Simulation summary

According to DFT (r2SCAN), the (001) face of Cu₃BiS₃ (No. 19) has an E_surf of 0.4 J m⁻². According to r²SCAN+rVV10, the (0001) face of Bi₂TlTe₄ (No. 166) has an E_surf of 0.2 J m⁻². According to DFT (LDA), the (112) face of InNi₆Si (No. 123) (treated as non-magnetic) has an E_surf of 2.0 J m⁻². According to r²SCAN+rVV10, the (101) surface of BaNd2ZnO5 (I4/mcm) has an E_surf of 1.5 J m⁻². At the DFT (r2SCAN) level, the (213̄0) face of RhZr₆Te₂ (No. 189) shows an E_surf of 1.4 J m⁻². At the DFT (r2SCAN) level, the (303̄1) face of Rh₆HfSiP₃ (No. 174) shows an E_surf of 1.7 J m⁻². At the r²SCAN+rVV10 level, the (101) face of Au₂Sr₅O₈ (No. 139) (remark: may be polar) shows an E_surf of 1.4 J m⁻². At the DFT (r2SCAN) level, the (021) surface of ScNi3Zn9 (C2/m) (no spin) shows an E_surf of 1.4 J m⁻². According to DFT (r2SCAN), the (401) surface of SrCaN2 (C2/m) (remark: may be polar) has an E_surf of 0.7 J m⁻². According to r²SCAN+rVV10, the (010) face of AlTeBr (No. 58) has an E_surf of 0.1 J m⁻². According to r²SCAN+rVV10, the (221̄) face of AlSbI₆ (No. 12) has an E_surf of 0.1 J m⁻². According to DFT (r2SCAN), the (02-23) surface of Ta2Be3 (P-3m1) has an E_surf of 2.6 J m⁻².